binary-encounter-Bethe (BEB) theory on Hartree-Fock orbitals with an ωB97M-V threshold predicts that gaseous Ge(OEt)3 (name: triethoxogermanium) (remark: not checked against measurements) has a maximum total EI cross section of 22.9 Å² and an electron ionization (EI) cross-section peak energy of 82 eV.
binary-encounter-Bethe (BEB) theory on Hartree-Fock orbitals with an ωB97M-V threshold gives gaseous Ti(OH) (name: hydroxotitanium) (remark: not checked against measurements; Hartree-Fock's electronic state may differ from DFT's; a ground state's spin is unsure) a maximum total EI cross section of 6.28 Å² and an electron ionization (EI) cross-section peak energy of 68 eV.
binary-encounter-Bethe (BEB) theory on Hartree-Fock orbitals with an ωB97M-V threshold gives gaseous Me2O (name: dimethyl ether) a maximum total EI cross section of 7.26 Å².
binary-encounter-Bethe (BEB) theory on Hartree-Fock orbitals with an ωB97M-V threshold gives gaseous GaHEt2 (name: diethylhydridogallium) (remark: not checked against measurements) a maximum total EI cross section of 14.8 Å² and an electron ionization (EI) cross-section peak energy of 73 eV.
binary-encounter-Bethe (BEB) theory on Hartree-Fock orbitals with an ωB97M-V threshold predicts that gaseous RuF5 (name: ruthenium pentafluoride) (remark: not checked against measurements; its ionization threshold is unsure; Hartree-Fock's electronic state may differ from DFT's) has a maximum total EI cross section of 8.17 Å² and an electron ionization (EI) cross-section peak energy of 127 eV.
binary-encounter-Bethe (BEB) theory on Hartree-Fock orbitals with an ωB97M-V threshold predicts that gaseous PMe (name: methylphosphorus) (remark: not checked against measurements) has a maximum total EI cross section of 6.97 Å² and an electron ionization (EI) cross-section peak energy of 62 eV.
binary-encounter-Bethe (BEB) theory on Hartree-Fock orbitals with an ωB97M-V threshold predicts that gaseous SnHMe2 (name: hydridodimethyltin) (remark: not checked against measurements) has a maximum total EI cross section of 10.8 Å² and an electron ionization (EI) cross-section peak energy of 62 eV.
binary-encounter-Bethe (BEB) theory on Hartree-Fock orbitals with an ωB97M-V threshold predicts that gaseous GaMe2(NHtBu) (name: (tert-butylamido)dimethylgallium) (remark: not checked against measurements) has a maximum total EI cross section of 21.8 Å² and an electron ionization (EI) cross-section peak energy of 76 eV.
binary-encounter-Bethe (BEB) theory on Hartree-Fock orbitals with an ωB97M-V threshold gives gaseous Ru(EtCp)(dmpd) (name: (2,4-dimethylpentadienyl)(ethylcyclopentadienyl)ruthenium (DER)) (remark: not checked against measurements; Hartree-Fock's electronic state may differ from DFT's) a maximum total EI cross section of 38.5 Å² and an electron ionization (EI) cross-section peak energy of 74 eV.
binary-encounter-Bethe (BEB) theory on Hartree-Fock orbitals with an ωB97M-V threshold predicts that gaseous AlBr (name: aluminium monobromide) (remark: not checked against measurements) has a maximum total EI cross section of 7.84 Å² and an electron ionization (EI) cross-section peak energy of 52 eV.
binary-encounter-Bethe (BEB) theory on Hartree-Fock orbitals with an ωB97M-V threshold predicts that gaseous Ru(CO)2(CNMe) (name: dicarbonyl(methyl isocyanide)ruthenium) (remark: not checked against measurements; Hartree-Fock's electronic state may differ from DFT's) has a maximum total EI cross section of 18.0 Å² and an electron ionization (EI) cross-section peak energy of 82 eV.
binary-encounter-Bethe (BEB) theory on Hartree-Fock orbitals with an ωB97M-V threshold gives gaseous HfOI (name: iodooxohafnium) (remark: not checked against measurements; Hartree-Fock's electronic state may differ from DFT's) a maximum total EI cross section of 11.0 Å² and an electron ionization (EI) cross-section peak energy of 61 eV.
binary-encounter-Bethe (BEB) theory on Hartree-Fock orbitals with an ωB97M-V threshold predicts that gaseous GaF (name: gallium monofluoride) has a maximum total EI cross section of 3.87 Å².
binary-encounter-Bethe (BEB) theory on Hartree-Fock orbitals with an ωB97M-V threshold gives gaseous Si(OtBu) (name: (tert-butoxo)silicon) (remark: not checked against measurements) a maximum total EI cross section of 15.4 Å² and an electron ionization (EI) cross-section peak energy of 72 eV.
binary-encounter-Bethe (BEB) theory on Hartree-Fock orbitals with an ωB97M-V threshold predicts that gaseous GaEtCl (name: chloro(ethyl)gallium) (remark: not checked against measurements) has a maximum total EI cross section of 11.9 Å² and an electron ionization (EI) cross-section peak energy of 71 eV.
binary-encounter-Bethe (BEB) theory on Hartree-Fock orbitals with an ωB97M-V threshold gives gaseous ZrCp2Cl (name: chlorobis(cyclopentadienyl)zirconium) (remark: not checked against measurements; Hartree-Fock's electronic state may differ from DFT's) a maximum total EI cross section of 29.1 Å² and an electron ionization (EI) cross-section peak energy of 72 eV.
binary-encounter-Bethe (BEB) theory on Hartree-Fock orbitals with an ωB97M-V threshold predicts that gaseous Ta(OMe)4 (name: tetramethoxotantalum) (remark: not checked against measurements; Hartree-Fock's electronic state may differ from DFT's) has a maximum total EI cross section of 21.3 Å² and an electron ionization (EI) cross-section peak energy of 84 eV.
binary-encounter-Bethe (BEB) theory on Hartree-Fock orbitals with an ωB97M-V threshold predicts that gaseous CH2FCHF (name: 1,2-difluoroethyl radical) has a maximum total EI cross section of 6.17 Å².
binary-encounter-Bethe (BEB) theory on Hartree-Fock orbitals with an ωB97M-V threshold gives gaseous MgH(NMe2) (name: (dimethylamido)hydridomagnesium) (remark: not checked against measurements) a maximum total EI cross section of 11.6 Å² and an electron ionization (EI) cross-section peak energy of 66 eV.
binary-encounter-Bethe (BEB) theory on Hartree-Fock orbitals with an ωB97M-V threshold predicts that gaseous ReCl5 (name: rhenium pentachloride) (remark: not checked against measurements; its ionization threshold is unsure; Hartree-Fock's electronic state may differ from DFT's) has a maximum total EI cross section of 18.8 Å² and an electron ionization (EI) cross-section peak energy of 74 eV.
binary-encounter-Bethe (BEB) theory on Hartree-Fock orbitals with an ωB97M-V threshold predicts that gaseous HC3N (name: cyanoacetylene) has a maximum total EI cross section of 6.56 Å².
binary-encounter-Bethe (BEB) theory on Hartree-Fock orbitals with an ωB97M-V threshold gives gaseous Pt(CO)4 (name: tetracarbonylplatinum) (remark: not checked against measurements; Hartree-Fock's electronic state may differ from DFT's) a maximum total EI cross section of 15.8 Å² and an electron ionization (EI) cross-section peak energy of 92 eV.
binary-encounter-Bethe (BEB) theory on Hartree-Fock orbitals with an ωB97M-V threshold predicts that gaseous AlF3(NHMe2) (name: (dimethylamine)trifluoroaluminium) (remark: not checked against measurements) has a maximum total EI cross section of 11.7 Å² and an electron ionization (EI) cross-section peak energy of 98 eV.
binary-encounter-Bethe (BEB) theory on Hartree-Fock orbitals with an ωB97M-V threshold predicts that gaseous POF3 (name: phosphoryl fluoride) (remark: not checked against measurements) has a maximum total EI cross section of 6.12 Å² and an electron ionization (EI) cross-section peak energy of 117 eV.